{"compound": "Pm3̄m BaZrO₃(110)/Pm3̄m UO₃(110) interface, coincidence cell 2", "method": "r2SCAN+rVV10 with HSE06 band edges", "E_v(BaZrO₃) - E_v(UO₃) [eV]": -0.411, "E_c(BaZrO₃) - E_c(UO₃) [eV]": 1.93}
{"compound": "P6₃/mcm Sc₅Si₃(0001) grown on P3̄m1 CaMg₂Sb₂(0001)", "method": "r2SCAN+rVV10", "remark": "this method failed a lab check: work of separation", "work of separation [J m-2]": 2.20}